Computed values

## ordered Si$_{0.5}$Ge$_{0.5}$O$_2$ (P6$_3$mc)
DFT (PBEsol) results
electron effective mass m*: 0.47 m_e

## ScYAl2O6 (I-42m)
DFT (PBEsol) results
electron effective mass m*: 1.03 m_e